Simulation summary

compound & case & theory & remark & work function Φ [eV] \\
\hline
Sc4NOCl4 & ultrathin sheet & PBE & doubtful & 4.30 \\
tantalum tungsten sulfide (TaWS4) & ultrathin sheet, on the lattice of TaWSe4 & PBE & - & 5.96 \\
Hg3Ga3Se2STe3 & ultrathin sheet & PBE & doubtful & 5.02 \\
ZrSnTe4 & sheet & LDA & - & 5.29 \\